| crystal | symmetry | theory | computed energy band gap [eV] |
|---|---|---|---|
| Ba5Nb2O9(O2) | Cm, No. 8 | r2SCANh | 4.2 |
| Cs3TaS4 | I-43m, No. 217 | DFT-HSE06 | 3.7 |